Simulation summary

Cd₄Mg₄S₄SeTe₃ in I4/mmm / HSE06 / atomic volume: 23 Å3/atom
YHfGe in P4/nmm, Ti substituting for Hf, 1 in 8 / PBEsol / mean density of states in a window of roughly ±0.4 eV centred on EF: 0.837 states/eV per atom
AlGa₃InP₅ (010) surface in Cm, 5.9 Å film / LDA / calculated smallest valence-to-conduction band gap at the same k-point: 0.755 eV
AlMo₂O₈Tl in P3̄m1, neutral vacant O site (2-fold site), 36-atom cell / HSE06 / calculated largest Eg near the Fermi energy: 2.939 eV / calculated E_LUMO − E_HOMO: 2.494 eV